Within r2SCAN+rVV10 with HSE06 band edges, the 2D heterostructure SnS/Cu₂WS₄ (remark: this method failed a lab check: barrier for holes) is found to have a valence band offset (bottom layer relative to the top layer) of -1.14 eV.

the 2D heterostructure GeS/SnSe₂ was studied in r2SCAN+rVV10 with HSE06 band edges (remark: this method failed a lab check: barrier for holes), where its valence band offset (bottom layer relative to the top layer) equals -0.851 eV.

PbI2 on GeBi2Te4 was studied in r2SCAN+rVV10 with HSE06 band edges (remark: this method failed a lab check: barrier for holes), where its valence band offset (bottom layer relative to the top layer) equals 1.45 eV.

the 2D heterostructure InOCl/MoSi₂N₄ was studied in r2SCAN+rVV10 with HSE06 band edges (remark: this method failed a lab check: barrier for holes), where its valence band offset (bottom layer relative to the top layer) equals 2.79 eV.

the 2D heterostructure BiOCl/SnSe was studied in r2SCAN+rVV10 with HSE06 band edges (remark: unreliable, as it has next to no gap; this method failed a lab check: barrier for holes), where its valence band offset (bottom layer relative to the top layer) equals 3.47 eV.

Within r2SCAN+rVV10 with HSE06 band edges, CaFI on Mo0.25W0.75Te2 (remark: this method failed a lab check: barrier for holes) is found to have a valence band offset (bottom layer relative to the top layer) of 2.27 eV.

the 2D heterostructure PtSe₂/SnSe₂ was studied in r2SCAN+rVV10 with HSE06 band edges (remark: this method failed a lab check: barrier for holes), where its valence band offset (bottom layer relative to the top layer) equals -0.678 eV.

the 2D heterostructure MoₓW₁₋ₓS₂ (x = 0.75)/SnSe₂ was studied in r2SCAN+rVV10 with HSE06 band edges (remark: this method failed a lab check: barrier for holes), where its valence band offset (bottom layer relative to the top layer) equals -0.351 eV.

MoSi2N4 on Sb2Te2Se was studied in r2SCAN+rVV10 with HSE06 band edges (remark: this method failed a lab check: barrier for holes), where its valence band offset (bottom layer relative to the top layer) equals 0.832 eV.

Within r2SCAN+rVV10 with HSE06 band edges, the 2D heterostructure Mg(OH)₂/SnS (remark: this method failed a lab check: barrier for holes) is found to have a valence band offset (bottom layer relative to the top layer) of 0.731 eV.

Within r2SCAN+rVV10 with HSE06 band edges, the 2D heterostructure HfSe₃/SnSe₂ (remark: this method failed a lab check: barrier for holes) is found to have a valence band offset (bottom layer relative to the top layer) of -0.766 eV.

Within r2SCAN+rVV10 with HSE06 band edges, the 2D heterostructure ZrSeS/SnSe₂ (remark: this method failed a lab check: barrier for holes) is found to have a valence band offset (bottom layer relative to the top layer) of -0.263 eV.

the 2D heterostructure SnSe₂/ZrS₂ was studied in r2SCAN+rVV10 with HSE06 band edges (remark: this method failed a lab check: barrier for holes), where its valence band offset (bottom layer relative to the top layer) equals -0.456 eV.

Within r2SCAN+rVV10 with HSE06 band edges, the 2D heterostructure Bi₂Te₃/WSe₂ (remark: this method failed a lab check: barrier for holes) is found to have a valence band offset (bottom layer relative to the top layer) of 0.360 eV.

Within r2SCAN+rVV10 with HSE06 band edges, the 2D heterostructure ScOBr/Bi₂Se₃ (remark: this method failed a lab check: barrier for holes) is found to have a valence band offset (bottom layer relative to the top layer) of 1.80 eV.

the 2D heterostructure MgAl₂S₄/WSi₂N₄ was studied in r2SCAN+rVV10 with HSE06 band edges (remark: this method failed a lab check: barrier for holes), where its valence band offset (bottom layer relative to the top layer) equals 0.268 eV.

the 2D heterostructure GaS/ZrNCl was studied in r2SCAN+rVV10 with HSE06 band edges (remark: this method failed a lab check: barrier for holes), where its valence band offset (bottom layer relative to the top layer) equals -0.605 eV.

the 2D heterostructure MoSSe/PtSeTe was studied in r2SCAN+rVV10 with HSE06 band edges (remark: this method failed a lab check: barrier for holes), where its valence band offset (bottom layer relative to the top layer) equals 0.711 eV.

the 2D heterostructure HfNCl/In2Se3-oct was studied in r2SCAN+rVV10 with HSE06 band edges (remark: this method failed a lab check: barrier for holes), where its valence band offset (bottom layer relative to the top layer) equals 0.576 eV.

Within r2SCAN+rVV10 with HSE06 band edges, the 2D heterostructure HfS₂/MoSeS (remark: this method failed a lab check: barrier for holes) is found to have a valence band offset (bottom layer relative to the top layer) of 0.574 eV.

the 2D heterostructure WSe₂/InSe was studied in r2SCAN+rVV10 with HSE06 band edges (remark: this method failed a lab check: barrier for holes), where its valence band offset (bottom layer relative to the top layer) equals -1.19 eV.

the 2D heterostructure PtSSe/WTeSe was studied in r2SCAN+rVV10 with HSE06 band edges (remark: this method failed a lab check: barrier for holes), where its valence band offset (bottom layer relative to the top layer) equals 0.611 eV.

the 2D heterostructure GaSe/BiBrTe was studied in r2SCAN+rVV10 with HSE06 band edges (remark: this method failed a lab check: barrier for holes), where its valence band offset (bottom layer relative to the top layer) equals 0.432 eV.

the 2D heterostructure BN/PtO₂ was studied in r2SCAN+rVV10 with HSE06 band edges (remark: this method failed a lab check: barrier for holes), where its valence band offset (bottom layer relative to the top layer) equals -1.54 eV.